Computed values

According to HSE06 + SOC, holes in cubic Mg2HfO4 (Fd-3m, cubic) has a highest power factor normalised by the relaxation time at room temperature of 36 ×10¹⁰ W/(m K² s), a highest power factor normalised by the relaxation time at 600 K of 43 ×10¹⁰ W/(m K² s) and a highest power factor normalised by the relaxation time at 900 K of 42 ×10¹⁰ W/(m K² s). According to r2SCAN + SOC, holes in tetragonal AgGeBO4 (I-4, tetragonal) has a highest power factor normalised by the relaxation time at room temperature of 23 ×10¹⁰ W/(m K² s), a highest power factor normalised by the relaxation time at 600 K of 27 ×10¹⁰ W/(m K² s) and a highest power factor normalised by the relaxation time at 900 K of 24 ×10¹⁰ W/(m K² s). At the HSE06 + SOC level, holes in orthorhombic CuTaO3 (Pnma, orthorhombic) (remark: The holes are so heavy that they may hop rather than move in bands, which the calculation assumes) shows a highest power factor normalised by the relaxation time at room temperature of 13 ×10¹⁰ W/(m K² s), a highest power factor normalised by the relaxation time at 600 K of 16 ×10¹⁰ W/(m K² s) and a highest power factor normalised by the relaxation time at 900 K of 15 ×10¹⁰ W/(m K² s). At the r2SCAN + SOC level, holes in monoclinic Sr2ZnWO6 (P21/c, monoclinic) shows a highest power factor normalised by the relaxation time at room temperature of 37 ×10¹⁰ W/(m K² s), a highest power factor normalised by the relaxation time at 600 K of 65 ×10¹⁰ W/(m K² s) and a highest power factor normalised by the relaxation time at 900 K of 72 ×10¹⁰ W/(m K² s). At the HSE06 + SOC level, electrons in rock-salt MgS (Fm-3m, cubic) shows a highest power factor normalised by the relaxation time at room temperature of 7.5 ×10¹⁰ W/(m K² s), a highest power factor normalised by the relaxation time at 600 K of 21 ×10¹⁰ W/(m K² s) and a highest power factor normalised by the relaxation time at 900 K of 38 ×10¹⁰ W/(m K² s). According to HSE06 + SOC, holes in monoclinic SrTa2O6 (C2/m, monoclinic) has a highest power factor normalised by the relaxation time at room temperature of 23 ×10¹⁰ W/(m K² s), a highest power factor normalised by the relaxation time at 600 K of 37 ×10¹⁰ W/(m K² s) and a highest power factor normalised by the relaxation time at 900 K of 39 ×10¹⁰ W/(m K² s). According to r2SCAN + SOC, holes in Mg2ZnP2 (P3m1) has a highest power factor normalised by the relaxation time at room temperature of 9.7 ×10¹⁰ W/(m K² s), a highest power factor normalised by the relaxation time at 600 K of 32 ×10¹⁰ W/(m K² s) and a highest power factor normalised by the relaxation time at 900 K of 58 ×10¹⁰ W/(m K² s). According to r2SCAN + SOC, holes in rhombohedral Sr3W2O9 (R-3c, rhombohedral) has a highest power factor normalised by the relaxation time at room temperature of 7.1 ×10¹⁰ W/(m K² s), a highest power factor normalised by the relaxation time at 600 K of 11 ×10¹⁰ W/(m K² s) and a highest power factor normalised by the relaxation time at 900 K of 11 ×10¹⁰ W/(m K² s). At the r2SCAN + SOC level, holes in cubic Li6O(PO4)Cl (F-43m, cubic) (remark: The holes are so heavy that they may hop rather than move in bands, which the calculation assumes) shows a highest power factor normalised by the relaxation time at room temperature of 3.0 ×10¹⁰ W/(m K² s), a highest power factor normalised by the relaxation time at 600 K of 3.7 ×10¹⁰ W/(m K² s) and a highest power factor normalised by the relaxation time at 900 K of 4.1 ×10¹⁰ W/(m K² s). According to r2SCAN + SOC, electrons in orthorhombic SrAg2SnSe4 (I222, orthorhombic) (remark: The undoped crystal's own electrons and holes change the coefficient by 10 μV/K or more up to 10¹⁹ per cm³ at 600 K and up to 10¹⁹ at 900 K, and the second set's often at heavier doping and lower temperature too. Those values hang on the gap, and on giving electrons and holes the same relaxation time. r2SCAN usually makes a gap too narrow. HSE06 gives these bands a gap of 0.62 eV) has a (PF/τ)_max (300 K, abs(S) ≥ 100 μV/K) of 2.2 ×10¹⁰ W/(m K² s) and a (PF/τ)_max (600 K, abs(S) ≥ 100 μV/K) of 7.8 ×10¹⁰ W/(m K² s). At the HSE06 + SOC level, electrons in Ru2VGa (Fm-3m) shows a (PF/τ)_max (300 K, abs(S) ≥ 100 μV/K) of 6.3 ×10¹⁰ W/(m K² s). At the HSE06 + SOC level, electrons in orthorhombic Bi(HSeO3)(SeO3) (Cmc21, orthorhombic) shows a highest power factor normalised by the relaxation time at room temperature of 4.9 ×10¹⁰ W/(m K² s), a highest power factor normalised by the relaxation time at 600 K of 11 ×10¹⁰ W/(m K² s) and a highest power factor normalised by the relaxation time at 900 K of 16 ×10¹⁰ W/(m K² s). According to HSE06 + SOC, holes in monoclinic Zr2TiSe6 (C2/m, monoclinic) has a (PF/τ)_max (300 K, abs(S) ≥ 100 μV/K) of 6.5 ×10¹⁰ W/(m K² s). At the r2SCAN + SOC level, holes in trigonal Rb3Sb2Br9 (P-3m1, trigonal) shows a highest power factor normalised by the relaxation time at room temperature of 7.0 ×10¹⁰ W/(m K² s), a highest power factor normalised by the relaxation time at 600 K of 14 ×10¹⁰ W/(m K² s) and a highest power factor normalised by the relaxation time at 900 K of 19 ×10¹⁰ W/(m K² s). According to HSE06 + SOC, holes in tetragonal Ba2HfTe2S2 (I4/mmm, tetragonal) has a (PF/τ)_max (300 K, abs(S) ≥ 100 μV/K) of 3.9 ×10¹⁰ W/(m K² s). At the r2SCAN + SOC level, electrons in rhombohedral Cu2MgRh4S8 (R-3m, rhombohedral) (remark: The undoped crystal's own electrons and holes change the coefficient by 10 μV/K or more up to 10¹⁸ per cm³ at 300 K, up to 10¹⁹ at 600 K and up to 10²⁰ at 900 K, and the second set's often at heavier doping and lower temperature too. Those values hang on the gap, and on giving electrons and holes the same relaxation time. r2SCAN usually makes a gap too narrow. HSE06 gives these bands a gap of 0.98 eV) shows a highest power factor normalised by the relaxation time at room temperature of 11 ×10¹⁰ W/(m K² s), a highest power factor normalised by the relaxation time at 600 K of 28 ×10¹⁰ W/(m K² s) and a highest power factor normalised by the relaxation time at 900 K of 42 ×10¹⁰ W/(m K² s).